formula, space group, system, method, remark, result
ZrTaSi, -, "(001) film, about 7 Å thick (on the ordered crystal's own axes), with Ti for the outermost Zr", DFT-HSE06, -, computed electronic band gap 0.0 eV
(100) orthorhombic Al3Pt surface, Pnma, 3.4-Å-thick slab, mBEEF, doubtful: it includes the strain energy of another functional's geometry, E_surf 1.2 J/m2
monoclinic Ge2Si13C, Cm, "neutral Si monovacancy (V_{Si}) (site 10 of 13), 32 atoms per supercell", GFN1-xTB (tight binding), doubtful: a label or description may not fit the structure that was computed, N(E) within ~0.4 eV of EF 0.288 states/eV per atom
monoclinic SnTaS4, P21/m, "freestanding sheet, 1L nanosheet", rVV10, -, formation energy per atom -0.7 eV atom⁻¹
(110) monoclinic AuSr2N surface, P21/m, 8.9-Å-thick slab, DFT-HSE06, -, computed direct band gap 0.533 eV
tetragonal InSc2YN, P4/mmm, "neutral H interstitial (H_{i}), 30 atoms per supercell", optB88-vdW, -, N(E) within ~0.4 eV of EF 0.467 states/eV per atom
cotunnite HfO2, Pnma, "Au-on-Hf substitution (Au_{Hf}), sublattice concentration 1/8", DFT-PBEsol, doubtful: two programs disagree under PBEsol, substitution energy E_sub 12.3 eV
cubic CuBC4N4, P-43m, "Pt-on-Cu substitution (Pt_{Cu}), sublattice concentration 1/4", HLE17, doubtful, computed widest DOS gap near the Fermi level EF 1.591 eV